crystal & symmetry & case & method & result \\
\hline
SnV & I4/mmm & - & GGA-PBEsol & formation energy per atom -0.08 eV atom⁻¹ \\
ZnSnBi2 & I-42d & +1.5% uniaxial strain along [001] & PET-OMat-S (machine-learned potential) & elastic strain energy 0.753 meV per atom; σ (uniaxial, tension positive) 0.456 GPa \\
AlCNb2 & R-3m & biaxially strained by +1.5% in the (0001) plane & PET-MAD-S 1.6 (machine-learned potential) & elastic strain energy 5.169 meV per atom; average in-plane normal stress (+ tensile, − compressive) 3.846 GPa \\
InSbO3 & R3m & - & GGA-PBEsol & mean atomic volume 15.7 Å3/atom \\
CuNiRhSc & F-43m & - & LAK & average electron speed at the Fermi level 3.869 10⁵ m/s \\
BrH2I3Tl2 & Fmm2 & - & HSE & calculated smallest direct gap 2.624 eV \\
CdPb6Te7 & I4/mmm & - & GFN1-xTB (tight binding) & compression modulus 84 GPa \\
Ga2Al3P5 & I-4m2 & - & r²SCAN & mean atomic volume 20.4 Å3/atom \\